optB88-vdW//rev-vdW-DF2 gives Ru(dmbd)(CO)3 adsorbed on Ru(10-15) precovered with 5.9 O per nm² (1.69 nm² cell, dmbd: 2,3-dimethylbutadiene) (remark: the same calculation in rev-vdW-DF2 missed its lab check on clean surfaces; the search may have missed a lower arrangement of the layer) an adsorption energy (negative if bound) of -3.13 eV.
r2SCAN+rVV10//rev-vdW-DF2 gives H$_{2}$O$_{2}$ on EtCp-precovered Mo(110) (2.3 EtCp/nm²) (slab cell with a surface area of 1.75 nm²) (remark: the same calculation in rev-vdW-DF2 missed its lab check on clean surfaces; an adsorbed state may be short-lived) an adsorption energy (negative if bound) of -0.59 eV.